DFT results

[r2SCAN+rVV10] BiHgN in P-1: 6s-projected electron count per Bi site in the occupied bands = 1.9, occupied Bi 6s band centre relative to E_F = -11.08 eV, 6p-projected electron count per Bi site in the occupied bands = 3.3, occupied Bi 6p band centre relative to E_F = -2.66 eV, 5d-projected electron count per Hg site in the occupied bands = 10, occupied Hg 5d band centre relative to E_F = -7.26 eV
[DFT-r2SCAN] La3NiSiS7 in P1: 5d-projected electron count per La site in the occupied bands = 1.7, 4f-projected electron count per La site in the occupied bands = 0.2, band center ε_4f − E_VBM of occupied La states = -2.26 eV, 3d-projected electron count per Ni site in the occupied bands = 8.7, band center ε_3d − E_VBM of occupied Ni states = -1.81 eV, 3p-projected electron count per Si site in the occupied bands = 2.1
[DFT-r2SCAN] La3Au2Zn in Cmmm, orthorhombic: 5d-projected electron count per La site in the occupied bands = 2.3, occupied La 5d band centre relative to E_F = -2.12 eV, 4f-projected electron count per La site in the occupied bands = 0.2, occupied La 4f band centre relative to E_F = -1.69 eV, 5d-projected electron count per Au site in the occupied bands = 9.5, occupied Au 5d band centre relative to E_F = -4.90 eV
[r2SCAN+rVV10] C2H12F6N2O6P2U2 in P-1, triclinic: 2p-projected electron count per N site in the occupied bands = 3.6, band center ε_2p − E_VBM of occupied N states = -9.17 eV, 1s-projected electron count per H site in the occupied bands = 0.6, band center ε_1s − E_VBM of occupied H states = -7.42 eV, 6d-projected electron count per U site in the occupied bands = 1.2, band center ε_6d − E_VBM of occupied U states = -6.26 eV
[DFT-r2SCAN] La3Y in I4/mmm: 5d-projected electron count per La site in the occupied bands = 2.4, occupied La 5d band centre relative to E_F = -0.85 eV, 4f-projected electron count per La site in the occupied bands = 0.1, occupied La 4f band centre relative to E_F = -0.50 eV, 4d-projected electron count per Y site in the occupied bands = 1.7, occupied Y 4d band centre relative to E_F = -0.77 eV
[DFT-r2SCAN] LaNiIrAs2 in P4/nmm, tetragonal: 5d-projected electron count per Ir site in the occupied bands = 7.9, occupied Ir 5d band centre relative to E_F = -3.28 eV, 4s-projected electron count per As site in the occupied bands = 1.5, occupied As 4s band centre relative to E_F = -11.86 eV, 4p-projected electron count per As site in the occupied bands = 3.5, occupied As 4p band centre relative to E_F = -4.29 eV
[DFT-r2SCAN] Rb2Na2CmO4 in C2/m, monoclinic: 2p-projected electron count per O site in the occupied bands = 5.1, band center ε_2p − E_VBM of occupied O states = -1.98 eV
[DFT-r2SCAN] La2Au5Si3 in Ibam, orthorhombic: 5d-projected electron count per La site in the occupied bands = 2.2, occupied La 5d band centre relative to E_F = -2.67 eV, 4f-projected electron count per La site in the occupied bands = 0.2, occupied La 4f band centre relative to E_F = -2.18 eV, 5d-projected electron count per Au site in the occupied bands = 9.6, occupied Au 5d band centre relative to E_F = -5.27 eV
[DFT-r2SCAN] MnAsS in Pmn21, orthorhombic: 3d-projected electron count per Mn site in the occupied bands = 5.4, occupied Mn 3d band centre relative to E_F = -3.70 eV, 4s-projected electron count per As site in the occupied bands = 1.8, occupied As 4s band centre relative to E_F = -11.19 eV, 4p-projected electron count per As site in the occupied bands = 3.5, occupied As 4p band centre relative to E_F = -3.73 eV
[DFT-r2SCAN] Sr2NiAgSn4 in Amm2: 3d-projected electron count per Ni site in the occupied bands = 9.0, occupied Ni 3d band centre relative to E_F = -1.67 eV, 4d-projected electron count per Ag site in the occupied bands = 9.8, occupied Ag 4d band centre relative to E_F = -5.28 eV, 5s-projected electron count per Sn site in the occupied bands = 1.5, occupied Sn 5s band centre relative to E_F = -7.42 eV
[r2SCAN+rVV10] C30H22Fe2N4O4 in P-1, triclinic: 2p-projected electron count per C site in the occupied bands = 2.7, band center ε_2p − E_VBM of occupied C states = -5.60 eV, 2p-projected electron count per O site in the occupied bands = 4.5, band center ε_2p − E_VBM of occupied O states = -6.19 eV
[DFT-r2SCAN] Y3Zr3TaN8 in R-3m, rhombohedral: 4d-projected electron count per Y site in the occupied bands = 1.5, occupied Y 4d band centre relative to E_F = -3.89 eV, 4d-projected electron count per Zr site in the occupied bands = 2.2, occupied Zr 4d band centre relative to E_F = -4.24 eV, 5d-projected electron count per Ta site in the occupied bands = 2.7, occupied Ta 5d band centre relative to E_F = -5.01 eV
[DFT-r2SCAN] Ta2Ni9Ir in P-1, triclinic: 5d-projected electron count per Ta site in the occupied bands = 4.1, occupied Ta 5d band centre relative to E_F = -3.59 eV, 3d-projected electron count per Ni site in the occupied bands = 8.8, occupied Ni 3d band centre relative to E_F = -2.06 eV, 5d-projected electron count per Ir site in the occupied bands = 8.0, occupied Ir 5d band centre relative to E_F = -3.87 eV
[r2SCAN+U+rVV10] Ag3MnBr8 in C2/m: 4d-projected electron count per Ag site in the occupied bands = 9.6, occupied Ag 4d band centre relative to E_F = -3.57 eV, 3d-projected electron count per Mn site in the occupied bands = 5.2, occupied Mn 3d band centre relative to E_F = -3.56 eV, 4p-projected electron count per Br site in the occupied bands = 5.4, occupied Br 4p band centre relative to E_F = -2.49 eV
[DFT-r2SCAN] HfTaO3N in P21, monoclinic: 2p-projected electron count per N site in the occupied bands = 4.2, band center ε_2p − E_VBM of occupied N states = -1.80 eV
[DFT-r2SCAN] Cr4AlSiC2 in P-6m2, hexagonal: 3d-projected electron count per Cr site in the occupied bands = 5.1, occupied Cr 3d band centre relative to E_F = -2.77 eV, 3p-projected electron count per Al site in the occupied bands = 2.2, occupied Al 3p band centre relative to E_F = -3.81 eV, 3p-projected electron count per Si site in the occupied bands = 2.7, occupied Si 3p band centre relative to E_F = -4.50 eV
[r2SCAN+U] Ba2CuHgO4 in P4/mmm, tetragonal: 2p-projected electron count per O site in the occupied bands = 5.2, band center ε_2p − E_VBM of occupied O states = -2.55 eV
[DFT-r2SCAN] Ce2Ir5B2 in R-3m, rhombohedral: 2p-projected electron count per B site in the occupied bands = 2.5, occupied B 2p band centre relative to E_F = -5.02 eV
[DFT-r2SCAN] Cu2PdAsSe4 in I-4, tetragonal: 3d-projected electron count per Cu site in the occupied bands = 9.7, occupied Cu 3d band centre relative to E_F = -2.56 eV, 4d-projected electron count per Pd site in the occupied bands = 9.1, occupied Pd 4d band centre relative to E_F = -2.65 eV, 4s-projected electron count per As site in the occupied bands = 1.8, occupied As 4s band centre relative to E_F = -11.76 eV
[DFT-r2SCAN] Ca2MnPt3Ga4 in P-4m2, tetragonal: 4p-projected electron count per Ga site in the occupied bands = 2.4, occupied Ga 4p band centre relative to E_F = -3.20 eV
[DFT-r2SCAN] Mg12In6Al in R-3: 5s-projected electron count per In site in the occupied bands = 1.6, occupied In 5s band centre relative to E_F = -5.52 eV, 5p-projected electron count per In site in the occupied bands = 3.2, occupied In 5p band centre relative to E_F = -2.52 eV, 3p-projected electron count per Al site in the occupied bands = 2.6, occupied Al 3p band centre relative to E_F = -3.07 eV
[DFT-r2SCAN] Ba2Au3GaAl4 in P-4m2, tetragonal: 5p-projected electron count per Ba site in the occupied bands = 5.9, occupied Ba 5p band centre relative to E_F = -13.26 eV, 5d-projected electron count per Au site in the occupied bands = 9.6, occupied Au 5d band centre relative to E_F = -5.13 eV, 4s-projected electron count per Ga site in the occupied bands = 1.2, occupied Ga 4s band centre relative to E_F = -6.21 eV
[DFT-r2SCAN] Cu3Au4 in C2/m, monoclinic: 3d-projected electron count per Cu site in the occupied bands = 9.8, occupied Cu 3d band centre relative to E_F = -2.45 eV, 5d-projected electron count per Au site in the occupied bands = 9.8, occupied Au 5d band centre relative to E_F = -4.69 eV
[DFT-r2SCAN] LiNbO3 in C2/m, monoclinic: 4d-projected electron count per Nb site in the occupied bands = 2.5, band center ε_4d − E_VBM of occupied Nb states = -3.48 eV, 2p-projected electron count per O site in the occupied bands = 4.9, band center ε_2p − E_VBM of occupied O states = -1.95 eV
[r2SCAN+rVV10] C32H40N2O4 in P1, triclinic: 2p-projected electron count per N site in the occupied bands = 3.3, band center ε_2p − E_VBM of occupied N states = -4.84 eV
[DFT-r2SCAN] Sc2Rh5Ge in Pbam, orthorhombic: 4p-projected electron count per Ge site in the occupied bands = 2.8, occupied Ge 4p band centre relative to E_F = -3.96 eV
[r2SCAN+rVV10] C4H5CdClN2O3 in P21/c, monoclinic: 2p-projected electron count per N site in the occupied bands = 3.4, band center ε_2p − E_VBM of occupied N states = -4.59 eV, 1s-projected electron count per H site in the occupied bands = 0.5, band center ε_1s − E_VBM of occupied H states = -6.36 eV, 3p-projected electron count per Cl site in the occupied bands = 5.7, band center ε_3p − E_VBM of occupied Cl states = -1.37 eV
[DFT-r2SCAN] Ca3Ag4Si2 in C2/m: 4d-projected electron count per Ag site in the occupied bands = 9.8, occupied Ag 4d band centre relative to E_F = -5.02 eV, 3p-projected electron count per Si site in the occupied bands = 3.8, occupied Si 3p band centre relative to E_F = -1.99 eV
[DFT-r2SCAN] RhIrAl2 in P4/mmm, tetragonal: 4d-projected electron count per Rh site in the occupied bands = 8.5, occupied Rh 4d band centre relative to E_F = -3.69 eV, 5d-projected electron count per Ir site in the occupied bands = 8.2, occupied Ir 5d band centre relative to E_F = -4.06 eV, 3p-projected electron count per Al site in the occupied bands = 2.1, occupied Al 3p band centre relative to E_F = -5.30 eV
[DFT-r2SCAN] Sc2PdIn in P4/mmm, tetragonal: 5p-projected electron count per In site in the occupied bands = 2.5, occupied In 5p band centre relative to E_F = -2.54 eV
[DFT-r2SCAN] Cr3RuRh4 in I4/mmm, tetragonal: 3d-projected electron count per Cr site in the occupied bands = 4.9, occupied Cr 3d band centre relative to E_F = -2.03 eV, 4d-projected electron count per Ru site in the occupied bands = 7.1, occupied Ru 4d band centre relative to E_F = -3.12 eV, 4d-projected electron count per Rh site in the occupied bands = 8.2, occupied Rh 4d band centre relative to E_F = -2.97 eV
[DFT-r2SCAN] Cd3(AsO4)2 in P21/c: 4d-projected electron count per Cd site in the occupied bands = 9.9, band center ε_4d − E_VBM of occupied Cd states = -6.03 eV, 4s-projected electron count per As site in the occupied bands = 0.5, band center ε_4s − E_VBM of occupied As states = -8.26 eV, 4p-projected electron count per As site in the occupied bands = 1.2, band center ε_4p − E_VBM of occupied As states = -4.38 eV